Computed values

Formula	Space group	System	Method	Remark	Result
polar orthorhombic (Pca21) ZrO2 with Ga on 6.25% of the cation sites and compensating vacancies on 1.56% of the O sites	-	(001) film at -2% biaxial strain, one quasi-random Zr30Ga2O63 cell, uniform polarization reversal with the polar and spacer layers swapping roles	r2SCAN+rVV10	this method missed its lab check; probably an upper bound; real films switch at far lower fields	intrinsic coercive field from the maximum slope of the switching path, forward 8.4 MV/cm; intrinsic E$_c$ from the steepest slope of the path (backward) 4.8 MV/cm
PH$_3$ adsorbed on H-terminated diamond(111) (one H per surface C)	-	coverage 1.14 per nm², intact	HSE06-D3//r2SCAN+rVV10	not checked against measurements	energy of adsorption, negative when adsorption is favorable -0.20 eV
initially bare Pd(111), after adsorbing 3.8 Cl per nm²	-	0.79 nm² cell	RPBE//r2SCAN+rVV10	its electronic state is in doubt; r2SCAN+rVV10 missed its lab check on level shifts; r2SCAN+rVV10's magnetism here may be an artefact	φ 5.33 eV; modification-induced work function change, ΔΦ 0.30 eV
a free-standing (011) film of 8 cation layers cut from polar orthorhombic (Pca21) Hf0.5Zr0.5O2	-	polar axis c, Hf and Zr in alternate planes, with 1 × (O replaced by NH) on each face per 37 Å² cell	r2SCAN+rVV10	not checked against measurements; it may have no barrier to the lower form; only metastable	layer-resolved ECoN, cation layer 7 from the positive (P+) polar surface 6.5; layer-resolved ECoN, cation layer 8 from the positive (P+) polar surface 5.2
BaF2(111)	-	ligand transfer F* + BCl3 → Cl* + BFCl2, which hands Cl to a top Ba atom (originally bonded to 7 F), 1.48 nm² cell	transition-state theory on rev-vdW-DF2//r2SCAN+rVV10	r2SCAN+rVV10 missed its lab check on barriers; a lower path may exist; the products lie above the transition state; the saddle may be that of another motion	log10 k (k in s⁻¹) at 150 °C, starting from the adsorbed state 8.4; log10 k (k in s⁻¹) at 250 °C, starting from the adsorbed state 9.3; log10 k (k in s⁻¹) at 350 °C, starting from the adsorbed state 10.0
neutral complex [Ru(CH$_2$N$_5$)(CH$_3$N$_5$)(OH)$_2$(H$_2$O)$_2$] in water	-	octahedral, doublet, ligand bound by 2 ring N, protonated at ring N; ligand, in any protonation state: 5-aminotetrazolate	ωB97M-V/SMD//B3LYP-D4 with no outer waters	-	electron spin population at the ruthenium centre 0.86
the transition state for diffusion of P into the stepped Ir(211) surface	-	1.4 P atoms/nm², between its most stable site up to 2.15 Å deep and that 2.15 to 4.3 Å deep	rev-vdW-DF2	the saddle leads to a state with a displaced host atom	greatest distance moved by a host atom 0.69 Å; host-lattice distortion energy E$_{dist}$ 3.88 eV
Ta2N	P-3m1	free-standing 0.65 nm diameter [0001] nanowire, 12 atoms per repeat, as Ta8N4, 300 K, current along the wire	PBEsol on rescaled r2SCAN geometries	not checked against measurements	ballistic Landauer conductance at μ − E$_F$ = -0.2 eV 1.34 G₀; ballistic Landauer conductance at μ − E$_F$ = -0.1 eV 1.05 G₀; ballistic Landauer conductance at μ − E$_F$ = +0.1 eV 1.30 G₀; ballistic Landauer conductance at μ − E$_F$ = +0.2 eV 2.41 G₀
hafnium diboride (HfB$_2$)	P6/mmm	Sn impurity, rich limits set by the pure elements or spontaneous vacancies, ignoring other compounds	r²SCAN	not checked against measurements; may not be converged with the cell's size; this route is in doubt	activation energy for interstitial diffusion at equilibrium under Hf-rich conditions, referenced to the most stable site 10.66 eV; activation energy for interstitial diffusion at equilibrium under B-rich conditions, referenced to the most stable site 13.11 eV
clean In$_{0.5}$Ga$_{0.5}$As(110)	-	O atom (bonded to H and C; donating an H bond to O) of intact adsorbed hexafluoroacetylacetone (enol), coverage 0.69 per nm²	r2SCAN ΔSCF on r2SCAN+rVV10 geometries	not checked against measurements; the alloy is an ordered stand-in	ΔBE of O 1s with respect to O bonded to H and C in isolated gas-phase hexafluoroacetylacetone -3.11 eV; initial-state part of the O 1s shift (relative to O bonded to H and C in gaseous Hhfac) -1.28 eV; final-state (screening) part of the O 1s shift (relative to O bonded to H and C in gaseous Hhfac) -1.83 eV
heavily doped GaP (F-43m) with 3.12% substitution of Ga by Be ([Be] = 7.7×10²⁰ cm⁻³)	-	periodic array of neutral dopants, at the undoped r2SCAN lattice, no spin-orbit coupling	TASK on r2SCAN geometries	not checked against measurements	CBM-referenced L-valley energy of the dopant-free host 0.232 eV; doping-induced change in the conduction valley offset E$_L$ − E$_c$ -0.002 eV; Γ-valley energy relative to the conduction band minimum in the undoped host 0.797 eV; change in Γ-valley energy upon doping, measured from the conduction band edge 0.002 eV
oxygen vacancy near the interface of (0001)-oriented GaN with Al$_2$O$_3$	-	1.1 Å into the amorphous Al2O3 from interface 1, the Ga face, (0001), of GaN against Al2O3	r²SCAN	one site in one model; includes a wider rearrangement of the stack; a lower structure may be missing; the same calculation in HSE06 missed its lab check	E(+2/0) − E$_V$, with E$_V$ of GaN 1.80 eV
clean InP(001)-(2×4), heterodimer-terminated	-	reaction InCl(g) → InCl* (adsorption of a growth species), 2.77 nm² cell	r2SCAN+rVV10	-	change in the cell's outward dipole (with the molecule adsorbed, from the slab before adsorption) -0.25 e Å
amorphous In-Ga-Zn-O (In:Ga:Zn = 2:1:1)	-	O atom (neighbours In at 2.01 Å (which has 5 O), In at 2.12 Å (4 O), In at 2.15 Å (6 O); 3.02 Å from the defect) at an O vacancy (charge 0; the missing O was bonded to 3 In and 1 Ga; nearest metals In at 1.8 Å, Ga at 1.9 Å, In at 2.6 Å, In at 3.4 Å and In at 3.6 Å)	r2SCAN with a full core hole	such values missed their lab check; a learned potential made the glass	chemical shift of the O K absorption edge onset vs. the same atom with the defect absent -0.71 eV; shift of the intensity-weighted mean energy of the O K-edge absorption vs. the same atom with the defect absent 0.04 eV
interstitial H in amorphous In-Hf-Zn-O with an In:Hf:Zn atomic ratio of 3:1:2	-	145-atom sample no. 1, Fermi level at the conduction band minimum, against ½H2	DD-PBE0	a learned potential made the glass; not checked against measurements	formation energy at the most stable site in charge state +1 -0.47 eV; lowest formation energy over sites at charge -1, considering only hydride configurations at -1 -0.21 eV; formation energy of the charge -1 defect at its most stable site as an OH group with two electrons trapped alongside -0.99 eV
titanium disilicide (TiSi$_2$)	Cmcm	argon in an interstitial position, another low site, Ar takes a site of Si and pushes that atom out, Ar next to 2 Ti and 7 Si, host Si displaced off the lattice sites, 0.69 Å from the nearest ideal Si site	r²SCAN	-	d$_{min}$(Ar-Ti) 2.30 Å; d$_{min}$(Ar-Si) 2.51 Å
the aqueous conversion of [Pb(C4H5O6)(H2O)4]⁺ (roughly square pyramidal, singlet, ligand bound by 1 carboxyl O, protonated at alcohol O ×2 and carboxyl O) to [Pb(C4H5O6)(H2O)2]⁺ (pyramidal, with the ion at the apex, singlet, ligand bound by 1 alcohol OH and 1 carboxyl O, protonated at alcohol O, carboxyl O and coordinated alcohol O)	-	balanced by liquid water; ligand, in any protonation state: L-tartrate	ωB97M-V/SMD//B3LYP-D4 with no outer waters	not checked against measurements	change in standard Gibbs free energy at 25 °C -1.6 kJ/mol
transition state of the gas-phase reaction Ru(C2H5)Cp(CO)2 + Si(OH)(OSiH3)3 → Ru(C2H5)(OH)(CO)2 + Si(OSiH3)3(cyclo[CHCHCHCHCH])	-	singlet path, step 2 of 2; second reactant: a molecular model of a lone silanol; surface modeled: silica	ωB97X-D3(BJ)	another of the model's groups binds in the highest saddle, which may lie too low	silicon–carbon distance for the bond that the reaction forms 1.88 Å; Si-C Mayer bond order (bond formed by the reaction) 1.00
TaF$_5$* → TaF$_4$* + F* on the Al-terminated Al$_3$Ta(110) surface with 5.0 C$_2$H$_5$/nm² preadsorbed	-	1.4 nm² cell	rev-vdW-DF2	the layer rearranges into a higher form than its reference, and a lower one may exist	Ta-F bond length in the transition state (breaking bond) 2.59 Å; imaginary frequency of the transition state (magnitude, rigid slab) 65 cm⁻¹; net charge on the adsorbate at the saddle point (Bader partitioning) -2.22 e; ZPE correction to E$_a$,fwd -0.01 eV
wurtzite GaN	P63mc	Ca on Ga's site next to P on N's site, charge +1, atom: P with 1 N at 1.82 Å, 3 Ga at 2.16 to 2.28 Å and 1 Ca at 2.64 Å, part of the defect	r²SCAN	-	QTAIM atomic charge of P in the ground state -0.24 e
zinc-blende ZnS	-	boron-on-zinc substitution	HSE06	a charge may not be stable; this method missed its lab check on levels	zero-phonon energy for hole capture at a centre of charge 0 3.18 eV; structural relaxation energy after a defect of charge 0 captures a hole 1.05 eV; mean energy of the phonons coupled to hole capture by a centre of charge 0 25 meV; lower limit of the Huang-Rhys parameter for hole capture at q = 0 42.2; classical hole capture barrier (q = 0) 1.08 eV; emission peak energy for radiative hole capture in charge state 0 2.13 eV
one additional C atom incorporated in an amorphous WN matrix	-	mean over cells, no tunneling	r2SCAN + harmonic transition-state theory	not checked against measurements; a most stable site has a host atom moved to another place, and a lower one may have been missed; a lower path may have been missed; a cell of the glass isn't fully settled; the settled glass's own saddles weren't calculated, which makes the barrier unsure; an unconverged hop may be higher; for H in metallic glasses such barriers are mostly above the measured ones; a learned potential made the glass; may be off by several orders of magnitude	log10 of the diffusion coefficient in m²/s at 25 °C -65.9; log10 of the diffusion coefficient in m²/s at 100 °C -54.0; log10 of the diffusion coefficient in m²/s at 400 °C -32.9
4H-silicon carbide	P6$_3$mc	complex formed by a carbon vacancy and a scandium-on-silicon substitution, 4H polytype, charge -2, spin 1/2, on the hexagonal site of C and the quasi-cubic site of Si, about Cs symmetry, nucleus: Si with 3 C at 1.90 to 1.95 Å, 2.73 Å from the atom with the most spin, mean of 2 alike	PBEsol on HSE06 geometries	the isotropic part lacks core polarization	Si-29 contact hyperfine constant -235 MHz; anisotropic HF interaction constant b for ²⁹Si (defined by A∥ = a + 2b) -22.3 MHz
α-cristobalite SiO$_2$(101) surface with 4.9 single silanol groups per nm²	-	band of the bend of OH bonded to Hf and Zr (the highest in wavenumber of 3 such; one mode per cell) at the reacting site after the step Zr-O-H* + HfCl4 → Zr-O-HfCl3* + HCl (earlier: ZrCl4 binds at O-H and loses Cl as HCl, then H2O replaces the grafted group's Cl with OH, releasing HCl (three times)), 1.6 nm² cell	PBEsol	not checked against measurements; the product may have lower forms	infrared intensity per cell for polarization perpendicular to the surface 46 km/mol
clean GaAs(110)	-	surface As atom (bonded to 3 Ga, and to Si of the adsorbate; 0.4 Å below the adsorbate-free surface's top heavy atom) beside reacted SiHCl3 (split into Cl2HSi (on As) and Cl (on Ga)), coverage 0.74 per nm²	r2SCAN on r2SCAN+rVV10 geometries	other products may be lower	Q$_{Bader}$ of As (ground state) -0.86 e; QTAIM charge of As in the presence of the core hole, including the hole's charge -0.94 e
clean Rh(111)	-	ordered monolayer of the phosphonic acid C6H7O3P (R-PO(OH)2 → RPO3* + H2, R = phenyl)	rev-vdW-DF2	not checked against measurements; a small difference, which magnifies errors	reaction energy ΔE$_r$ per molecule inserted into the monolayer (from 3.22 to 4.02 molecules/nm², negative if downhill) -1.5 eV; reaction energy ΔE$_r$ per molecule inserted into the monolayer (from 4.02 to 4.60 molecules/nm², negative if downhill) -0.7 eV
rearranged amorphous Si$_3$N$_4$ with F and NH	-	one impact of a neutral 5 eV H atom, incident along the normal, aimed at a point 0.1 Å from the highest Si atom, on a line that passes 0.69 Å from F 0.6 Å above the top and 0.10 Å from Si 0.8 Å below the top, slab at 0 K	r2SCAN molecular dynamics	not checked against measurements; one trajectory, not a mean; a learned potential made the glass	angle between the outgoing direction of the reflected H and the surface normal 67 deg; angle between the incident and final velocities of the scattered H 113 deg
the intermediate in the aqueous cleavage of the Ge-O bond of Ge(OH)3-OSiH3 (a cluster model of SiGe's oxide) by OH⁻	-	2 further explicit waters, etchant at 1 mol/L, associative path; at this point: adduct	B3LYP-D4/C-PCM	-	Ge–O_LG distance (LG: leaving group) 1.897 Å
initially bare Mo(100), then modified (added F: 5.1 per nm²)	-	recoil ejection of Mo from the surface, kick along the outward normal to the Mo atom, which has 9 Mo-Mo and 1 Mo-F bonds to the surface and lies 1.48 Å below the highest atom, 0.79 nm² cell at 0 K	RPBE on r2SCAN geometries	the same calculation in r2SCAN missed its lab check on differences between elements' cohesive energies	single-point removal energy of neutral Mo with no geometry optimization 6.48 eV
O vacancy with added NH near the a-HfO$_2$/a-SiO$_2$ interface	-	0.3 Å into the amorphous HfO2 from interface 1	r²SCAN	one site in one model; the glass itself may hold the carrier; the same calculation in HSE06 missed its lab check	trap energy E$_T$ − E$_V$ for the +2/0 transition, with respect to the a-HfO$_2$ valence band 0.24 eV
intermediate in the aqueous cleavage of the Ge-O bond of GeH2(GeH3)-OH (a cluster model of germanium) by OH⁻	-	3 further explicit waters, etchant at 1 mol/L, associative path; at this point: adduct	ωB97M-V/SMD//B3LYP-D4	-	WBI of the Ge–O bond to the leaving group 0.43; q$_{IAO}$(central Ge) 0.69 e; IAO charge q(O) of the leaving atom -0.93 e
La$_2$Hf$_2$O$_7$ in the amorphous state	-	reaction La-O + HF → La-F + H-O of one molecule with one La-O bond, at one 2.39 Å bond picked for a low transition state, with the attacked La bonded to 8 O, and the leaving O to 1 Hf and 2 La at angles of 100° and 115° to the bond	PBE0-D3(BJ) on r2SCAN+rVV10 geometries	a learned potential made the glass	theoretical Γ-point band gap of the cell before the molecule is introduced 5.87 eV